Within r2SCAN, a freestanding [001]-oriented nanowire, 0.86 nm in diameter, of orthorhombic IrSi (Pnma) (longitudinal transport at 300 K, one 26-atom Ir$_{13}$Si$_{13}$ unit per period, from projections onto atom-centered spheres) is found to have a share of the ballistic conductance (on the undercoordinated atoms) of 86.0 %.